Simulation summary

* In<sub>2</sub>BSbAs<sub>2</sub> in Imm2, under uniaxial strain of +0.5% in the [100] direction: PET-MAD-S 1.6 (machine-learned potential) E<sub>strained</sub> − E<sub>unstrained</sub> 0.036 meV atom⁻¹, σ<sub>uniaxial</sub> (tensile > 0) 0.160 GPa
* TiAl<sub>2</sub> in I4<sub>1</sub>/amd, -1.6% equibiaxial strain in (100): EAM (force field) E<sub>strained</sub> − E<sub>unstrained</sub> 5.105 meV atom⁻¹, average in-plane stress (tensile positive) -3.198 GPa
* HfPdSi in Pnma, -1.5% biaxial strain in the (001) plane: PBEsol E<sub>strained</sub> − E<sub>unstrained</sub> 7.840 meV atom⁻¹, average in-plane stress (tensile positive) -5.242 GPa
* Y<sub>3</sub>ScO<sub>6</sub> in R3, under uniaxial strain of +0.8% in the [0001] direction: PET-OMAD-S (machine-learned potential) E<sub>strained</sub> − E<sub>unstrained</sub> 0.381 meV atom⁻¹, σ<sub>uniaxial</sub> (tensile > 0) 1.224 GPa
* Zn<sub>2</sub>In<sub>2</sub>S<sub>5</sub> in R3m, -2.25% equibiaxial strain in (11-20): SevenNet-l3i5+D3(BJ) (machine-learned potential) E<sub>strained</sub> − E<sub>unstrained</sub> 6.032 meV atom⁻¹, average in-plane stress (tensile positive) -1.916 GPa
* Ag<sub>8</sub>Cu in C2/m, +1.5% equibiaxial strain in (100): PET-OMat-S (machine-learned potential) E<sub>strained</sub> − E<sub>unstrained</sub> 3.001 meV atom⁻¹, average in-plane stress (tensile positive) 1.826 GPa
* Y<sub>3</sub>Sc<sub>3</sub>RhPbSi in P-6, -2.4% equibiaxial strain in (0001): r²SCAN E<sub>strained</sub> − E<sub>unstrained</sub> 9.408 meV atom⁻¹, average in-plane stress (tensile positive) -2.473 GPa
* HfFeBC in P4/nmm, +3% equibiaxial strain in (001): PET-OMat-S (machine-learned potential) (remark: not the ground state) E<sub>strained</sub> − E<sub>unstrained</sub> 26.67 meV atom⁻¹, average in-plane stress (tensile positive) 12.71 GPa
* Ge<sub>7</sub>Si in Cm, +2.25% [100] uniaxial strain, lateral dimensions fixed: rSCAN E<sub>strained</sub> − E<sub>unstrained</sub> 5.539 meV atom⁻¹, σ<sub>uniaxial</sub> (tensile > 0) 3.486 GPa
* ScGaAl<sub>2</sub>O<sub>6</sub> in P-3m1, under uniaxial strain of +1.5% in the [0001] direction: PBEsol E<sub>strained</sub> − E<sub>unstrained</sub> 1.771 meV atom⁻¹, σ<sub>uniaxial</sub> (tensile > 0) 4.067 GPa
* Fe<sub>6</sub>GaTl in P4/mmm, -1.5% equibiaxial strain in (001): LDA E<sub>strained</sub> − E<sub>unstrained</sub> 2.604 meV atom⁻¹, average in-plane stress (tensile positive) -2.343 GPa
* C<sub>6</sub>Al<sub>2</sub>Cl<sub>10</sub>N<sub>2</sub>S<sub>4</sub> in P-1, under uniaxial strain of +1% in the [001] direction: rVV10 E<sub>strained</sub> − E<sub>unstrained</sub> 0.054 meV atom⁻¹, σ<sub>uniaxial</sub> (tensile > 0) 0.063 GPa
* Cd<sub>3</sub>Zn<sub>2</sub>Te<sub>5</sub> in Cm, +0.8% equibiaxial strain in (100): bond-order (force field) E<sub>strained</sub> − E<sub>unstrained</sub> 0.933 meV atom⁻¹, average in-plane stress (tensile positive) 0.597 GPa
* Ru<sub>2</sub>Ni<sub>3</sub>Al<sub>3</sub>Si<sub>2</sub> in Amm2, +2% equibiaxial strain in (001): PET-MAD-S 1.6 (machine-learned potential) E<sub>strained</sub> − E<sub>unstrained</sub> 10.30 meV atom⁻¹, average in-plane stress (tensile positive) 6.531 GPa
* scheelite-type BaWO4 in I41/a, -1.2% uniaxial strain along [001]: PBEsol E<sub>strained</sub> − E<sub>unstrained</sub> 0.579 meV atom⁻¹, σ<sub>uniaxial</sub> (tensile > 0) -0.702 GPa
* Sr2CoWO6 in Fm-3m, -0.8% biaxial strain in the (001) plane: PET-OMat-S (machine-learned potential) E<sub>strained</sub> − E<sub>unstrained</sub> 1.173 meV atom⁻¹, average in-plane stress (tensile positive) -1.827 GPa
* graphite (C) in P6<sub>3</sub>/mmc, [11-20], [0001] shear strain component = +4.5%: rVV10 E<sub>strained</sub> − E<sub>unstrained</sub> 0.239 meV atom⁻¹, shear stress 0.194 GPa
* CoNi<sub>6</sub>Sb in P4/mmm, +0.5% equibiaxial strain in (110): PET-OMat-S (machine-learned potential) E<sub>strained</sub> − E<sub>unstrained</sub> 0.530 meV atom⁻¹, average in-plane stress (tensile positive) 1.415 GPa
* Rh<sub>2</sub>CoPtAl<sub>4</sub> in R-3m, +2% (0001) biaxial strain, out-of-plane dimension fixed: r²SCAN (remark: doubtful) E<sub>strained</sub> − E<sub>unstrained</sub> 14.81 meV atom⁻¹, average in-plane stress (tensile positive) 8.539 GPa
* La<sub>2</sub>AlSi in Amm2, -1.5% equibiaxial strain in (010): PET-OMat-S (machine-learned potential) E<sub>strained</sub> − E<sub>unstrained</sub> 3.582 meV atom⁻¹, average in-plane stress (tensile positive) -1.420 GPa
* anatase TiO<sub>2</sub>, -2% equibiaxial strain in (001): PBEsol E<sub>strained</sub> − E<sub>unstrained</sub> 7.882 meV atom⁻¹, average in-plane stress (tensile positive) -5.378 GPa
* Bi<sub>2</sub>O<sub>3</sub> in P31c, -2.4% equibiaxial strain in (0001): PBEsol E<sub>strained</sub> − E<sub>unstrained</sub> 8.819 meV atom⁻¹, average in-plane stress (tensile positive) -3.982 GPa
* CoV in Pm-3m, under uniaxial strain of -1% in the [110] direction: MEAM (force field) E<sub>strained</sub> − E<sub>unstrained</sub> 0.819 meV atom⁻¹, σ<sub>uniaxial</sub> (tensile > 0) -2.309 GPa
* Tl<sub>3</sub>AsSe<sub>3</sub> in R3m, under uniaxial strain of +1.5% in the [1-100] direction: TPSS E<sub>strained</sub> − E<sub>unstrained</sub> 0.155 meV atom⁻¹, σ<sub>uniaxial</sub> (tensile > 0) 0.155 GPa
* Sc<sub>4</sub>PtNi<sub>2</sub>Al in R-3m, -1.5% (0001) biaxial strain, out-of-plane dimension fixed: PET-OMAD-S (machine-learned potential) E<sub>strained</sub> − E<sub>unstrained</sub> 6.249 meV atom⁻¹, average in-plane stress (tensile positive) -4.112 GPa
* cubic SrTiO3 in Pm-3m, +3% shear strain between [001] and [110]: rigid-ion Morse (force field) E<sub>strained</sub> − E<sub>unstrained</sub> 4.270 meV atom⁻¹, shear stress 3.779 GPa
* ZrSnPt<sub>2</sub>Se<sub>8</sub> in P1, -1% equibiaxial strain in (001): rev-vdW-DF2 E<sub>strained</sub> − E<sub>unstrained</sub> 1.416 meV atom⁻¹, average in-plane stress (tensile positive) -0.855 GPa
* URe2 in Cmcm, +3% biaxial strain in the (001) plane: MACE-MPA-0 (machine-learned potential) E<sub>strained</sub> − E<sub>unstrained</sub> 30.45 meV atom⁻¹, average in-plane stress (tensile positive) 8.723 GPa
* VPd<sub>3</sub> in P6<sub>3</sub>/mmc, +0.75% equibiaxial strain in (0001): rVV10 E<sub>strained</sub> − E<sub>unstrained</sub> 1.714 meV atom⁻¹, average in-plane stress (tensile positive) 2.272 GPa
* ScAl4N5 in Immm, -3.6% biaxial strain in the (001) plane: MACE-MPA-0 (machine-learned potential) E<sub>strained</sub> − E<sub>unstrained</sub> 40.80 meV atom⁻¹, average in-plane stress (tensile positive) -21.22 GPa
* Cd2Hg2STe3 in P3m1, -0.5% biaxial strain in the (0001) plane: PBEsol E<sub>strained</sub> − E<sub>unstrained</sub> 0.371 meV atom⁻¹, average in-plane stress (tensile positive) -0.374 GPa
* Pb<sub>4</sub>Sn<sub>3</sub>Te<sub>7</sub> in R3m, -3.6% equibiaxial strain in (0001): PBEsol E<sub>strained</sub> − E<sub>unstrained</sub> 16.67 meV atom⁻¹, average in-plane stress (tensile positive) -2.226 GPa